First-principles data

diamond cubic silicon, Se_Si–Sn_Si complex, charge +1, spin 1/2, about C3v symmetry, nucleus: Si with 4 Si at 2.36 Å, 5.81 Å from the atom with the most spin, mean of 6 alike
functional: r2SCAN on HSE06 geometries
remark: probably depends on the cell's size; the isotropic part lacks core polarization
²⁹Si isotropic hyperfine coupling constant: -16.3 MHz
²⁹Si anisotropic HFCC A_aniso (A∥ = A_iso + 2A_aniso): -0.54 MHz

zinc-blende SiGe, point defect Cr_Si, an ordered alloy, charge 0, spin 1, about Td symmetry, nucleus: Si with 4 Ge at 2.40 Å, 5.53 Å from the atom with the most spin, mean of 6 alike
functional: PBEsol on HSE06 geometries
remark: may be spin-contaminated; the isotropic part lacks core polarization
²⁹Si isotropic hyperfine coupling constant: -0.28 MHz
²⁹Si anisotropic HFCC A_aniso (A∥ = A_iso + 2A_aniso): -0.15 MHz

4H-silicon carbide, Ge_Si–O_C complex, 4H polytype, charge +1, spin 1/2, on the hexagonal site of C and the quasi-cubic site of Si, about Cs symmetry, nucleus: Si with 4 C at 1.87 to 1.89 Å, 3.09 Å from the atom with the most spin, mean of 2 alike
functional: PBEsol on HSE06 geometries
remark: the isotropic part lacks core polarization
²⁹Si isotropic hyperfine coupling constant: -21.1 MHz
²⁹Si anisotropic HFCC A_aniso (A∥ = A_iso + 2A_aniso): -0.99 MHz

beta-silicon nitride (space group P6_3/m, hexagonal), B_Si–Si_N complex, charge +1, spin 1/2, on the N site with 3 Si at a mean 1.73 Å, about C1 symmetry, nucleus: Si with 4 N at 1.71 to 1.86 Å, 2.83 Å from the atom with the most spin
functional: DD-PBE0 on HSE06 geometries
remark: the isotropic part lacks core polarization
²⁹Si isotropic hyperfine coupling constant: -15.8 MHz
²⁹Si anisotropic HFCC A_aniso (A∥ = A_iso + 2A_aniso): -1.28 MHz

alpha-quartz silica, Zr_Si–O_i complex, charge +1, spin 1/2, about C1 symmetry, nucleus: Si with 4 O at 1.60 to 1.62 Å, 3.61 Å from the atom with the most spin
functional: DD-PBE0 on HSE06 geometries
remark: the isotropic part lacks core polarization
²⁹Si isotropic hyperfine coupling constant: 0.70 MHz
²⁹Si anisotropic HFCC A_aniso (A∥ = A_iso + 2A_aniso): -0.30 MHz